{"formula": "Cd1 Mg2 Te4 Zn1", "sg": "Pm", "xc": "DFT-HSE06", "remark": "doubtful: it includes the strain energy of another functional's geometry", "ΔH_mix relative to MgCdTe₂ (Pmn21) and MgZnTe₂ (Pmn21) [meV atom⁻¹]": 3.221}